Calculated properties

* polar o-HfO2 co-doped on the cation sublattice with Ba (3.12%) and Ta (6.25%), zero external stress, random alloy modelled by one Hf29Ta2BaO64 SQS: r²SCAN+rVV10 mean Z* of Ta 6.20 e, mean Z* of Hf 5.22 e, mean Z* of Ba 2.92 e, mean Z* of O -2.61 e